First-principles data

zinc blende AlN with Zn on 12.5% of the cation sites and Ti on 12.5% of the cation sites, stress-free, one quasi-random Al36Zn6Ti6N48 cell / HSE06 on r²SCAN+rVV10 geometries (remark: not checked against measurements) / energy difference from the wurtzite phase, E − E<sub>wurtzite</sub> 18.1 meV per formula unit